First-principles data

- zinc copper molybdenum oxide ZnCuMo₂O₈ in P1̄, #2: MS0 (remark: doubtful: it includes the strain energy of another functional's geometry) alloy formation enthalpy from the C2/c parent compounds CuMoO₄ and ZnMoO₄ 1.659 meV per atom